{"formula": "N5 Ta3", "sg": "#63", "xc": "GLLB-SC", "calculated band gap [eV]": 2.63}